First-principles data

| Formula | System | Theory | Remark | Result |
|---|---|---|---|---|
| polar o-phase (Pca21) ZrO$_2$ (111) film with 4 layers of metal ions and vacuum on both sides | P along c, adsorption of 1 OH⁻ on the P+ surface and 1 H⁺ on the P− surface per 46 Å² | r2SCAN+rVV10 | not checked against measurements | average cation–OH bond length for 2-fold coordinated OH on the positive polar surface 2.27 Å; Bader charge averaged over OH species bonded to 2 cations at the surface with positive bound charge -0.69 e |
| free-standing Hf$_{0.5}$Zr$_{0.5}$O$_2$ slab (parent phase: monoclinic P21/c, orientation: (010), cation layers: 6) | Hf planes alternating with Zr planes, HCl coverage: 2 per 27 Å² cell on each face | r2SCAN+rVV10 | not checked against measurements | mean cation–OH bond distance for 2-fold coordinated OH at the surface 2.09 Å; average Bader charge on surface OH groups coordinated to 2 metal atoms -0.66 e |
| free-standing (111) slab of nonpolar orthorhombic (Pbcn) HfO$_2$ with 5 cation layers | orientation given for a 4.9 × 5.7 × 5.2 Å bulk cell, each surface carrying 1 adsorbed HF per 48 Å² | r2SCAN+rVV10 | not checked against measurements | mean cation–OH bond distance for 2-fold coordinated OH at the surface 2.14 Å; average Bader charge on surface OH groups coordinated to 2 metal atoms -0.66 e |